Formula  Symmetry  Case  Method  Remark  Volume [Å³/atom]
Pb3Hg3SeTe5  Pmm2  -  GGA-PBEsol  -  39
ordered In0.5Al0.5P  I-42d  -  GGA-PBEsol  -  23
Fr3CsPt2H4  Amm2  +1.5% isotropic strain within the (100) plane  GGA-PBEsol  -  26
delafossite YCuO2  R-3m  -  HSE  -  15
LuWO4  P2/c  -  GGA-PBEsol  -  12
InGa3Al3As7  R3m  -  r²SCAN  -  24
AuAgO2  Pmna  -  MACE-MPA-0 (machine-learned potential)  doubtful: it relaxed to a cell whose proportions differ from the given one's by over 8%  15
YZnGa5  P4/mmm  -  BEEF-vdW  -  20